Simulation summary

Crystal, Symmetry, System, Functional, net spin moment [Bohr magnetons per atom]
WCo2Pt, I-4m2, "(100) facet, 7.3 Å film", GGA-PBEsol, 0.40
Rh3Co7, Amm2, "(110) facet, 5.8 Å film", GGA-PBEsol, 1.50